| formula | symmetry | functional | result |
|---|---|---|---|
| Zn3PBr2F | Pm | r2SCAN+rVV10 | volume 25.1 Å³ per atom |
| CaUPd6 | P4/mmm | r2SCAN meta-GGA | mean Bader basin volume (Ca) 11.7 Å³; mean Bader basin volume (U) 17.5 Å³; mean Bader basin volume (Pd) 18.2 Å³ |